First-principles data

We ran PET-OMat-S (machine-learned potential) on cubic Co$_2$P (Fm$\bar{3}$m, No. 225) (+2.25% biaxial strain in the (001) plane, other dimensions held) and found that its energy relative to the unstrained cell is 18.91 meV/atom and its mean in-plane stress, positive in tension is 10.96 GPa. When SiMoN2Cl4 (Amm2) is calculated with rev-vdW-DF2, the volume is 25.2 Å³ per atom. When monoclinic ordered Cd$_{0.5}$Mg$_{0.5}$Se (Cm, No. 8) is calculated with DFT-HSE06, the calculated band gap is 2.39 eV. When orthorhombic ordered W$_{0.25}$Mo$_{0.75}$S$_2$ (Imm2, No. 44) (-0.5% biaxial strain in the (010) plane) is calculated with GLLB-SC, the calculated band gap is 1.25 eV.